Simulation summary

NiIn2GeO6 in #146, at 300 K
functional: r2SCAN+U
lattice thermal conductivity κ_L: 11 W/m·K
isotope-pure lattice thermal conductivity (LTC): 11 W/m·K
phonon thermal conductivity κ_ph in grains of size 100 nm: 5.6 W/m·K
lattice thermal diffusivity (D_lat): 3.7 mm²/s
C_V/V: 2.89 MJ/(m³ K)
anharmonic phonon linewidth as a percentage of phonon frequency (weighted by heat capacity): 1.7